Simulation summary

r2SCAN+rVV10 gives a freestanding (001)-oriented antipolar Pbca ZrO2 thin film with a thickness of 6 cation layers (indices based on a 10.1 × 5.3 × 5.1 Å unit cell, no adsorbates, 1 Sr_Zr + 1 V_O per 53 Å² cell, dopants at the slab center) (remark: not checked against measurements; the doped film is only metastable; includes a rearrangement of a face) a solution energy (taking up rock-salt SrO and giving off monoclinic ZrO2) of 0.998 eV per Sr and a magnitude of the change on doping in the vacuum-level step of 0.29 eV.